Simulation summary

| formula | symmetry | case | method | remark | result |
|---|---|---|---|---|---|
| baddeleyite-type HfO2 | - | (Nb_Hf + Va_O) complex, in its lowest form at each charge | r2SCAN meta-GGA | the supercell may bias an open shell's anisotropy; not checked against measurements | sensitivity of the defect formation energy to biaxial tensile strain in the (001) plane, charge state -1, electron chemical potential at the VBM -31 meV/%; dE_f/dε (uniaxial stress ∥ [100], tensile ε > 0, q = -1, EF = E_VBM) -47 meV/% |
| Sb2Te3 | R-3m, rhombohedral | tetradymite structure, in shear on (0001) along [1-100], other stresses relaxed | rev-vdW-DF2 | - | Cauchy shear stress at 1.4% shear strain 0.26 GPa; Cauchy shear stress at 3.5% shear strain 0.52 GPa; Cauchy shear stress at 4.4% shear strain 0.59 GPa; Cauchy shear stress at 5.2% shear strain 0.62 GPa; Cauchy shear stress at 6.1% shear strain 0.61 GPa; Cauchy shear stress at 7% shear strain 0.58 GPa |